DFT results

Compound & Theory & Direction-averaged optical dielectric constant & Zero-frequency electronic refractive index (directional average) & Optical birefringence (extraordinary minus ordinary) \\
\hline
rhombohedral Ba$_2$BiTaO$_6$ & DFT (PBEsol) & 5.677 & 2.383 & -0.029 \\